First-principles data

Q: What does harmonic transition-state theory on optB88-vdW//rev-vdW-DF2 give for surface reaction Si₃H₈* → SiH₃SiH₂* + SiH₃* over Si-terminated C54-phase TiSi₂(111) pre-covered by 5.9 I atoms per square nanometre (cell cross-section 1.36 nm^2) (remark: the same calculation in rev-vdW-DF2 missed its lab check on clean surfaces' barriers; the layer has a lower arrangement that the search missed; the layer rearranges into a higher form than its reference, and a lower one may exist)?
A: The decadic logarithm of the reactive sticking coefficient at 300 °C in the absence of blocking by the layer is -14.0.

Q: What does harmonic transition-state theory on rev-vdW-DF2 give for the reaction RuCp2* → Ru(cyclo[CCHCHCHCH])(Cp)* + H* on Ru(10-15) precovered with 8.9 NH per nm² (1.69 nm² cell) (remark: this method missed its lab check on clean surfaces' barriers; any barrier to entering the layer is left out; may be too fast, as any rise to the separated fragments isn't counted)?
A: The decadic logarithm of the reactive sticking coefficient at 300 °C in the absence of blocking by the layer is -1.5.

Q: What does harmonic transition-state theory on optB88-vdW//rev-vdW-DF2 give for AlCl₃* → AlCl₂* + Cl* on Al-terminated θ-CuAl₂(001) with 6.8 I/nm² preadsorbed (cell cross-section 1.46 nm^2) (remark: the same calculation in rev-vdW-DF2 missed its lab check on clean surfaces' barriers; the saddle has no imaginary mode on a rigid slab; the surface itself rearranges; the layer rearranges into a higher form than its reference, and a lower one may exist; any barrier to entering the layer is left out; may be too fast, as any rise to the separated fragments isn't counted)?
A: The decadic logarithm of the reactive sticking coefficient at 300 °C in the absence of blocking by the layer is -7.1.

Q: What does harmonic transition-state theory on r2SCAN+rVV10//rev-vdW-DF2 give for the reaction Co(tmeda)Cl2* → Co(tmeda)Cl* + Cl* on Co/Si-terminated CoSi(100) precovered with 2.6 N(CH3)2 per nm² (1.56 nm² cell, tmeda: tetramethylethylenediamine) (remark: the same calculation in rev-vdW-DF2 missed its lab check on clean surfaces' barriers; the energy of spin polarization is rev-vdW-DF2's; any barrier to entering the layer is left out; no saddle was found on the path; the slab's lower magnetic state isn't used; may be too fast, as any rise to the separated fragments isn't counted)?
A: The decadic logarithm of the reactive sticking coefficient at 300 °C in the absence of blocking by the layer is 0.0.

Task: estimate the harmonic transition-state theory on r2SCAN+rVV10//rev-vdW-DF2 result for the reaction Rh(EtCp)(cod)* → Rh(cyclo[CH2CH2CHCHCH2CHCHCH])(EtCp)* + H* on Rh(111) precovered with 1.3 (EtCp) per nm² (1.57 nm² cell, cod: 1,5-cyclooctadiene) (remark: the same calculation in rev-vdW-DF2 missed its lab check on clean surfaces' barriers; any barrier to entering the layer is left out; the slab's lower magnetic state isn't used; may be too fast, as any rise to the separated fragments isn't counted).
Answer: decadic logarithm of the reactive sticking coefficient at 300 °C in the absence of blocking by the layer 0.0

Task: estimate the harmonic transition-state theory on r2SCAN+rVV10//rev-vdW-DF2 result for CH₃CH₂OH* → CH₂CH₂OH* + H* on Mo(110) precovered with 1.8 CH₂CHCHCH₂/nm² (cell cross-section 1.12 nm^2) (remark: the same calculation in rev-vdW-DF2 missed its lab check on clean surfaces' barriers; the layer has a lower arrangement that the search missed; any barrier to entering the layer is left out).
Answer: decadic logarithm of the reactive sticking coefficient at 300 °C in the absence of blocking by the layer -2.2

Q: What does harmonic transition-state theory on rev-vdW-DF2 give for the reaction Ru(Me-amd)2(CO)2* → Ru(CH3NC(CH3)NCH2)(Me-amd)(CO)2* + H* on Al-terminated RuAl(100) precovered with 22.3 Ru per nm² (1.61 nm² cell, Me-amd: N,N'-dimethylacetamidinate) (remark: this method missed its lab check on clean surfaces' barriers; the search may have missed a lower arrangement of the layer; may be too fast, as any rise to the separated fragments isn't counted)?
A: The log10 of the reactive sticking coefficient at 300 °C is 0.0.

Q: What does harmonic transition-state theory on r2SCAN+rVV10//rev-vdW-DF2 give for the reaction AlH3(N(CH3)3)* → AlH2(N(CH3)3)* + H* on Ir(111) precovered with 2.5 Me-amd per nm² (1.61 nm² cell, Me-amd: N,N'-dimethylacetamidinate) (remark: the same calculation in rev-vdW-DF2 missed its lab check on clean surfaces' barriers; may be too fast, as any rise to the separated fragments isn't counted)?
A: The decadic logarithm of the reactive sticking coefficient at 300 °C in the absence of blocking by the layer is 0.0.

Task: estimate the harmonic transition-state theory on optB88-vdW//rev-vdW-DF2 result for IrCl₃* scission to IrCl₂* + Cl* on Si-terminated IrSi (011) (axis convention b < a < c) precovered by 7.6 Si nm⁻² (cell cross-section 1.57 nm^2) (remark: the same calculation in rev-vdW-DF2 missed its lab check on clean surfaces' barriers; no saddle, as the path falls straight to the products; may be too fast, as any rise to the separated fragments isn't counted).
Answer: log10 of the reactive sticking coefficient at 300 °C 0.0

Task: estimate the harmonic transition-state theory on RPBE//rev-vdW-DF2 result for AlH(CH₃)₂* → Al(CH₃)₂* + H* on Al/Ni-terminated NiAl(110) with 2.4 (Cp) per nm² already adsorbed (cell cross-section 1.64 nm^2) (remark: the layer rearranges into a higher form than its reference, and a lower one may exist; the search may have missed a lower arrangement of the layer; any barrier to entering the layer is left out).
Answer: decadic logarithm of the reactive sticking coefficient at 300 °C in the absence of blocking by the layer -1.5

Q: What does harmonic transition-state theory on RPBE//rev-vdW-DF2 give for the reaction CoCp(CO)2* → CoCp(CO)* + CO* on Si-terminated CoSi2(111) precovered with 16.1 Si per nm² (cell cross-section 1.49 nm^2) (remark: may be too fast, as any rise to the separated fragments isn't counted)?
A: The log10 of the reactive sticking coefficient at 300 °C is -14.5.

Task: estimate the harmonic transition-state theory on optB88-vdW//rev-vdW-DF2 result for the reaction NiCp(NO)* → Ni(cyclo[CCHCHCHCH])(NO)* + H* on Ni-terminated δ-Ni2Si(100) (axes b < a < c) precovered with 13.4 Si per nm² (cell cross-section 1.05 nm^2) (remark: the same calculation in rev-vdW-DF2 missed its lab check on clean surfaces' barriers; the surface itself rearranges; may be too fast, as any rise to the separated fragments isn't counted).
Answer: log10 of the reactive sticking coefficient at 300 °C 0.0

Q: What does harmonic transition-state theory on RPBE//rev-vdW-DF2 give for the reaction AlH₂(acac)* → AlH(acac)* + H* on Pt(111) (acac: acetylacetonate) (remark: the saddle is mainly another motion than the bond's breaking)?
A: The log10 of the reactive sticking coefficient at 300 °C is -19.1.

Q: What does harmonic transition-state theory on RPBE//rev-vdW-DF2 give for MoO₂Cl₂* → MoOCl₂* + O* on Cl-precovered, Si-terminated tetragonal MoSi₂(112) (4.8 Cl/nm²) (cell cross-section 1.24 nm^2) (remark: the saddle has no imaginary mode on a rigid slab; the surface itself rearranges; the layer rearranges into a higher form than its reference, and a lower one may exist; may be too fast, as any rise to the separated fragments isn't counted)?
A: The decadic logarithm of the reactive sticking coefficient at 300 °C in the absence of blocking by the layer is -12.6.

Q: What does harmonic transition-state theory on optB88-vdW//rev-vdW-DF2 give for adsorbed Al(C₂H₅)₃ splitting into adsorbed Al(C₂H₅)₂ and adsorbed C₂H₅ on the Al-terminated (110) facet of Al₃Ta, precovered with 5.0 C₂H₅ nm⁻² (cell cross-section 1.4 nm^2) (remark: the same calculation in rev-vdW-DF2 missed its lab check on clean surfaces' barriers; the layer rearranges into a higher form than its reference, and a lower one may exist; no saddle, and the path may rise further; may be too fast, as any rise to the separated fragments isn't counted)?
A: The decadic logarithm of the reactive sticking coefficient at 300 °C in the absence of blocking by the layer is -21.7.

Task: estimate the harmonic transition-state theory on rev-vdW-DF2 result for SiH₂Cl₂* → SiHCl₂* + H* on F-precovered, Si-terminated tetragonal WSi₂(112) (14.5 F/nm²) (cell cross-section 1.24 nm^2) (remark: this method missed its lab check on clean surfaces' barriers; the layer has a lower arrangement that the search missed; the surface itself rearranges; counts from the reactant's rearranged layer; may include a further rebuilding of the surface).
Answer: decadic logarithm of the reactive sticking coefficient at 300 °C in the absence of blocking by the layer -12.8

Task: estimate the harmonic transition-state theory on r2SCAN+rVV10//rev-vdW-DF2 result for MoCl₄* → MoCl₃* + Cl* on Si-terminated Mo₃Si(110) with 7.4 Cl nm⁻² preadsorbed (cell cross-section 1.35 nm^2) (remark: the same calculation in rev-vdW-DF2 missed its lab check on clean surfaces' barriers; the layer rearranges into a higher form than its reference, and a lower one may exist; any barrier to entering the layer is left out; may be too fast, as any rise to the separated fragments isn't counted).
Answer: decadic logarithm of the reactive sticking coefficient at 300 °C in the absence of blocking by the layer -6.8

Q: What does harmonic transition-state theory on optB88-vdW//rev-vdW-DF2 give for the reaction SiHCl₃* → SiHCl₂* + Cl* on Si-terminated MnP-type RhSi(011) (axes b < a < c) precovered with 10.1 F per nm² (cell cross-section 1.58 nm^2) (remark: the same calculation in rev-vdW-DF2 missed its lab check on clean surfaces' barriers; the layer has a lower arrangement that the search missed; the surface itself rearranges; counts from the reactant's rearranged layer; the top may be too high, as its layer is in a higher form than the reactant's; may include a further rebuilding of the surface)?
A: The decadic logarithm of the reactive sticking coefficient at 300 °C in the absence of blocking by the layer is -17.0.